When BeCdZn2S4 (space group R3m) (+3% biaxial strain in (0001), no Poisson relaxation) is calculated with r2SCAN, the mean nearest-neighbor separation is 2.305 Å, the min. S–1NN distance is 2.093 Å and the distance from sulfur to the furthest atom in its first coordination sphere is 2.546 Å.

When Sr4AgAs (space group P2/m) (constrained to the Ba4AgAs lattice) is calculated with rVV10, the mean nearest-neighbor separation is 3.204 Å and the average distance from the Sr site to its 3 nearest neighbors is 3.254 Å.